At the DFT (r2SCAN) level, the (10-10) surface of BaPtF6 (R-3m) (ending in F over 2 F and BaPt) shows an E_surf of 0.34 J/m².
According to DFT (r2SCAN), the (103) tetragonal La3AgZn2 surface (P4/mmm) (terminated by La3AgZn2 over La3AgZn2) has an E_surf of 0.86 J/m².
According to DFT (r2SCAN), the (110) surface of KNa2CuO2 (I4mm) (ending in half a plane of Na over KCuO2) has an E_surf of 0.49 J/m².
According to DFT (r2SCAN), the (101) surface of LaCuOS (P4/nmm) (ending in S over CuO) has an E_surf of 0.78 J/m².
According to DFT (r2SCAN), the (20-1) monoclinic La2MgCo surface (C2/m) (terminated by La over Mg) has an E_surf of 0.52 J/m².
According to DFT (r2SCAN), the (110) surface of IrSn2 (Fm-3m) (ending in half a plane of IrSn2 over IrSn2) has an E_surf of 0.97 J/m².
According to DFT (r2SCAN), the (001) orthorhombic Pd2Si surface (Pnma) (terminated by Pd over Si) has an E_surf of 1.46 J/m².
At the r²SCAN+rVV10 level, the (001) orthorhombic SrYAgSe3 surface (Cmcm) (terminated by a half-occupied layer of SrAgSe over Se) shows an E_surf of 0.71 J/m².
At the DFT (r2SCAN) level, the (100) tetragonal CdZnGe2As4 surface (I-4) (terminated by 2 As over CdZnGe2) shows an E_surf of 0.66 J/m².
According to DFT (r2SCAN), the (100) ordered inverse spinel Mg2SnO4 surface (P4122) (terminated by Mg (out of Mg2O2) over 2 O) has an E_surf of 1.82 J/m².
According to DFT (r2SCAN), the (110) body-centered cubic Au surface (terminated by Au over Au) has an E_surf of 0.94 J/m². As measured, Au (fcc, Fm-3m) has a mean surface energy of 1.4 J/m² (solid surface tension).
At the r²SCAN+rVV10 level, the (011) orthorhombic Cs3AsSe4 surface (Pnma) (terminated by Se over Cs) shows an E_surf of 0.26 J/m².
At the DFT (r2SCAN) level, the (110) orthorhombic PrP3O9 surface (C2221) (terminated by PrO over 2 O) shows an E_surf of 0.63 J/m².
At the DFT (r2SCAN) level, the (01-12) surface of SrPt2Al (R-3m) (ending in Pt2Al over Sr) shows an E_surf of 1.22 J/m².
At the r²SCAN+rVV10 level, the (001) tetragonal ZrP2S8 surface (P-4n2) (terminated by a half-occupied layer of S over P) shows an E_surf of 0.22 J/m².
At the DFT (r2SCAN) level, the (010) brannerite-type MgV2O6 surface (terminated by MgV2O6 over MgV2O6) shows an E_surf of 0.91 J/m².
At the DFT (r2SCAN) level, the (31-1) monoclinic Zn2Ti3O8 surface (C2/m) (terminated by O over O and Ti) shows an E_surf of 0.74 J/m².
At the r²SCAN+U level, the (010) β-CrPO4 surface (terminated by a half-occupied layer of Cr over 2 O) shows an E_surf of 1.13 J/m².
According to r²SCAN+U, the (103) tetragonal Ba2YFe3O8 surface (P4/mmm) (terminated by a half-occupied layer of O over O and O) has an E_surf of 1.10 J/m².
According to DFT (r2SCAN), the (001) triclinic Zr13S24 surface (P-1) (terminated by S (out of 4 S) over a half-occupied layer of Zr, 3 S (out of 4 S), 2 Zr, 4 S, 2 Zr, 4 S and 3 Zr) has an E_surf of 0.60 J/m².
At the DFT (r2SCAN) level, the (0001) surface of BaSn2 (P-3m1) (ending in half a plane of Ba over Sn) shows an E_surf of 0.67 J/m².
According to DFT (r2SCAN), the (010) monoclinic Os4Al13 surface (C2/m) (terminated by Os4Al13 over Os4Al13) has an E_surf of 1.75 J/m².
At the DFT (r2SCAN) level, the (20-1) monoclinic NbP2 surface (C2/m) (terminated by P over P and Nb) shows an E_surf of 1.49 J/m².
According to DFT (r2SCAN), the (11-20) rhombohedral Rb3H6TeO6Cl3 surface (R-3c) (terminated by Cl over 2 Rb) has an E_surf of 0.22 J/m².